Calculated properties

[transition-state theory on HSE06-D3(BJ)//r2SCAN+rVV10] hydroxylated m-HfO2(-111) (2.3 terminal OH/nm², 2.3 bridging OH/nm²), bis(ethylcyclopentadienyl)ruthenium adsorbed, 1.31 nm² supercell, gas pressure 10 Pa (remark: not checked against measurements): log₁₀ of the equilibrium fractional surface coverage of the undissociated molecule at 250 °C, reactions excluded = -2.3
[transition-state theory on optB88-vdW//r2SCAN+rVV10] clean (110) surface of tungsten, MoCl5 adsorbed on a full inhibitor layer of 1,2-ethanedithiol (bound by ethanedithiol → C2H5S2* + ½ H2; 3.4 per nm²), 1.48 nm² supercell, gas pressure 10 Pa (remark: not checked against measurements; the adsorbed precursor is ionized, so this holds only at about one per cell; with estimated vibrations): log₁₀ of the equilibrium fractional surface coverage of the undissociated molecule at 400 °C, reactions excluded = 0.0
[transition-state theory on r2SCAN+rVV10] clean (0001) surface of ruthenium, tris(acetylacetonato)ruthenium adsorbed on a full inhibitor layer of butanethiol (bound by BuSH → C4H9S* + ½ H2; 5.7 per nm²), 1.57 nm² supercell, gas pressure 10 Pa (remark: not checked against measurements; with estimated vibrations): log₁₀ of the equilibrium fractional surface coverage of the undissociated molecule at 250 °C, reactions excluded = -9.2
[transition-state theory on optB88-vdW//r2SCAN+rVV10] clean TiN (100) facet, tricarbonyl(trimethylenemethane)ruthenium adsorbed on a full inhibitor layer of benzoic acid (bound by PhCOOH → C7H5O2* + ½ H2; 5.6 per nm²), 1.78 nm² supercell, gas pressure 10 Pa (remark: not checked against measurements; with estimated vibrations): log₁₀ of the equilibrium fractional surface coverage of the undissociated molecule at 250 °C, reactions excluded = -9.4
[transition-state theory on HSE06-D3(BJ)//r2SCAN+rVV10] amorphous SiO2 with 4.1×10¹⁴ OH/cm², tricarbonyl(trimethylenemethane)ruthenium adsorbed on a full inhibitor layer of benzoic acid (bound by PhCOOH + OH* → C7H5O2* + H2O; 3.4 per nm²), 1.45 nm² supercell, gas pressure 10 Pa (remark: not checked against measurements; one patch of a glass that a learned potential made; the slab has a lower form; with estimated vibrations): log₁₀ of the equilibrium fractional surface coverage of the undissociated molecule at 250 °C, reactions excluded = -9.0
[transition-state theory on r2SCAN+rVV10] clean (111) surface of copper, bis(cyclopentadienyl)dimethylhafnium adsorbed on a full inhibitor layer of aniline (bound by aniline → C6H6N* + ½ H2; 5.4 per nm²), less one molecule per cell,, 1.48 nm² supercell, gas pressure 10 Pa (remark: not checked against measurements; with estimated vibrations): log₁₀ of the equilibrium fractional surface coverage of the undissociated molecule at 250 °C, reactions excluded = -9.4